Simulation summary

r2SCAN+rVV10 with HSE06 band edges run on cubic CaF2(110) grown on rhombohedral AlF3(10-14) finished: valence band discontinuity ΔEv (positive if higher in CaF2) = 1.11 eV, conduction band discontinuity ΔEc (positive if higher in CaF2) = -0.145 eV
r2SCAN run on InY2Ge2 [P4/mbm] finished: density = 6.37 g cm⁻³, energy above the convex hull of competing phases = -1 meV/atom, energy of cohesion = 4.49 eV/atom, DOS at EF = 0.44 per eV per atom
r2SCAN+rVV10 run on tetragonal AgYTe2(100) with a cubic LiCl(100) overlayer, fit 2 finished: work of separation W_sep = 0.160 J/m^2, closest atomic contact across the interface = 2.67 angstrom, interfacial dipole = -1.06 eV
r2SCAN+rVV10 run on Fm-3m HfC(100) on P42/mnm RuIn3(100) (remark: this method failed a lab check: work of separation) finished: work of separation W_sep = 2.16 J/m^2
r2SCAN+rVV10 with HSE06 band edges run on orthorhombic TiSi(210)/cubic CaO(100) stack (remark: this method failed a lab check: a barrier's change between two metals on one substrate) finished: electron barrier height = 1.55 eV, hole barrier height = 3.77 eV
r2SCAN+rVV10 run on VTe2/1L-α-In2Se3 (octahedral In down) junction finished: work of separation without relaxation = 0.267 J/m^2, height of the monolayer above the substrate surface = 3.56 angstrom, contact work function = 4.83 eV, sheet-induced vacuum level shift = -0.876 eV
r2SCAN+rVV10 run on orthorhombic CuSbS2(001) with a rhombohedral RbLuSe2(10-14) overlayer finished: work of separation W_sep = 0.462 J/m^2, closest atomic contact across the interface = 2.43 angstrom, interfacial dipole = -0.399 eV
r2SCAN+rVV10 run on F-43m AlP(110) on I-42d CuGaS2(101), fit 2 finished: work of separation W_sep = 0.853 J/m^2, closest atomic contact across the interface = 2.15 angstrom, interfacial dipole = -0.264 eV
r2SCAN+rVV10 run on cubic NdSb(100) with a hexagonal WC(10-10) overlayer finished: work of separation W_sep = 1.96 J/m^2, closest atomic contact across the interface = 2.30 angstrom, CPD = 1.49 eV
r2SCAN+rVV10 with HSE06 band edges run on P-3m1 CaO2H2(0001) on Fm-3m MgO(100) finished: valence band discontinuity ΔEv (positive if higher in CaO2H2) = -0.796 eV, conduction band discontinuity ΔEc (positive if higher in CaO2H2) = -1.35 eV
r2SCAN+rVV10 with HSE06 band edges run on Fm-3m NaCl(100) on P4/nmm ThOSe(001), fit 2 finished: valence band discontinuity ΔEv (positive if higher in NaCl) = -1.41 eV, conduction band discontinuity ΔEc (positive if higher in NaCl) = 3.97 eV
r2SCAN+rVV10 run on rhombohedral Al2O3(0001) with a cubic Co2FeAl(111) overlayer (remark: this method failed a lab check: work of separation) finished: work of separation W_sep = 1.77 J/m^2
r2SCAN+rVV10 run on TiO2(100) (P4_2/mnm) with a monoclinic GdNbO4(010) overlayer finished: work of separation W_sep = 0.683 J/m^2, closest atomic contact across the interface = 1.92 angstrom, interfacial dipole = -0.530 eV
HSE06 with spin–orbit coupling run on GaAsSb (Sb content 50%)/GaAsSb (Sb content 93.75%) heterojunction, (001) orientation, at the in-plane lattice constant of InP finished: conduction band discontinuity ΔEc (positive if higher in GaAs0.0625Sb0.9375) = 0.355 eV, valence band discontinuity ΔEv (positive if higher in GaAs0.5Sb0.5) = -0.408 eV, theoretical energy gap of GaAs0.5Sb0.5 = 0.741 eV, theoretical energy gap of GaAs0.0625Sb0.9375 = 0.688 eV
r2SCAN+rVV10 run on P-3m1 ZrTe2(0001) on P63mc CdBr2(0001) finished: closest atomic contact across the interface = 3.99 angstrom, interfacial dipole = 0.0722 eV
r2SCAN+rVV10 with HSE06 band edges run on orthorhombic Y3TaO7(110) grown on tetragonal ZrO2(101) finished: valence band discontinuity ΔEv (positive if higher in Y3TaO7) = 0.738 eV, conduction band discontinuity ΔEc (positive if higher in Y3TaO7) = 0.111 eV
r2SCAN+rVV10 with HSE06 band edges run on cubic BaSnO3(100) grown on tetragonal Ba3TiS5(001) finished: valence band discontinuity ΔEv (positive if higher in BaSnO3) = -2.43 eV, conduction band discontinuity ΔEc (positive if higher in BaSnO3) = -2.05 eV
r2SCAN+rVV10 run on 2D heterostructure WSTe/GaS finished: interlayer adhesion energy = 15.1 meV Å⁻², vdW gap width = 3.71 angstrom, interfacial dipole = -0.0122 eV
r2SCAN run on Au3Mn on top of a-HfO2 (remark: a learned potential made the glass; this method failed a lab check: effective work function on HfO₂) finished: gate electrode EWF = 4.63 eV
HSE06 run on Sn3Zn4CdHg3PbO16 [P1] finished: theoretical minimum direct energy gap = 1.51 eV, theoretical SOC-corrected band gap = 1.51 eV
r2SCAN with HSE06 band edges run on InP(001) with a Ta overlayer (remark: this method failed a lab check: a barrier's change between two contacts on one III–V crystal; this method failed a lab check: a barrier's change between two nitrides or other such compounds on Si or Ge) finished: electron barrier height = 0.347 eV, hole barrier height = 0.989 eV
r2SCAN+rVV10 with HSE06 band edges run on tetragonal MgF2(100) grown on trigonal TiS2(0001) finished: valence band discontinuity ΔEv (positive if higher in MgF2) = -5.20 eV, conduction band discontinuity ΔEc (positive if higher in MgF2) = 3.82 eV
a dielectric-dependent hybrid with spin–orbit coupling run on β-(Al0.125Ga0.875)2O3/β-Al1.25In0.5Ga0.25O3 heterojunction, (001) orientation, at the in-plane lattice constant of β-(Al0.125Ga0.875)2O3 (remark: this method failed a lab check: barrier for holes) finished: valence band discontinuity ΔEv (positive if higher in β-(Al0.125Ga0.875)2O3) = 0.0907 eV
r2SCAN+rVV10 run on Pm-3m RuAl(110) on C2/c SrAl4O7(001) finished: closest atomic contact across the interface = 1.83 angstrom, interfacial dipole = 0.485 eV